- trigonal Zr₂SSeTe₂ (space group P3m1, No. 156): r2SCAN+D3(BJ) length of lattice vector a 3.854 Å, c 12.84 Å, ρ 5.518 g/cc, average nearest-neighbor distance ⟨d_NN⟩ 2.717 Å, shortest Zr–neighbor distance in the first coordination shell 2.563 Å, distance from Zr to its farthest first-shell neighbor 2.906 Å
- hexagonal MoSi₂C₃ (space group P6₃mc, No. 186): MACE-MPA-0 (machine-learned potential) lowest zone-centre optic mode frequency (negative when imaginary) 73.40 1/cm
- TaW5Rh2 (space group P-4m2): rVV10 E_form 0.0 eV per atom
- monoclinic Sc₂HfIr₃ (space group P2/m, No. 10): SG4 V/N 17 Å³ per atom
- rhombohedral Y₆WO₁₂ (space group R-3, No. 148), +2.4% [0001] uniaxial strain: DFT-PBEsol energy difference ΔE with respect to the unstrained lattice 4.781 meV atom⁻¹, uniaxial normal stress (compression negative) 4.670 GPa
- cubic CaSc₂O₄ (space group Fd-3m, No. 227): DFT (LDA) (remark: doubtful: it includes the strain energy of another functional's geometry) E_form -3.8 eV per atom
- orthorhombic Hf₃TiCN₃ (space group Pmmm, No. 47): DFT-HSE06 E_form -1.6 eV per atom
- rock-salt HfN (space group Fm-3m, No. 225): DFT-PBEsol (remark: without LO-TO splitting) highest Γ-point phonon frequency 503 1/cm
- orthorhombic Ba₂HfZrAu₄Ga₄ (space group Imm2, No. 44): SevenNet-l3i5 (machine-learned potential) V/N 24 Å³ per atom
- cubic CdSc₃N (space group Pm-3m, No. 221): TM V/N 18 Å³ per atom
- orthorhombic Sn₂GeSi (space group Pmm2, No. 25), -2.25% [010] uniaxial strain: SevenNet-0 (machine-learned potential) V/N 28 Å³ per atom
- tetragonal Sr₃CaBr₈ (space group I4/mmm, No. 139): HSE12s (remark: doubtful) directional harmonic mean hole mass ⟨1/m_h*⟩⁻¹ 0.791 mₑ